Simulation summary

Within DD-PBE0 on HSE06 geometries, the Ni_i-S_Si complex in diamond cubic Si in Fd-3m (defect charge +1, electron spin 1/2, point symmetry ~C1) is found to have an integrated spin density summed over all Ni sites of 0.19 electrons, an integrated spin density summed over all S sites of 0.06 electrons and an integrated spin density summed over all Si sites of 0.74 electrons.
A Ni_Zr center in m-ZrO2 (q = +2, S = 1, approximate C1 symmetry) was studied in DD-PBE0 on HSE06 geometries (remark: a lower, rearranged state exists), where its integrated spin density summed over all Ni sites equals -0.03 electrons, its integrated spin density summed over all O sites equals 2.09 electrons and its integrated spin density summed over all Zr sites equals -0.06 electrons.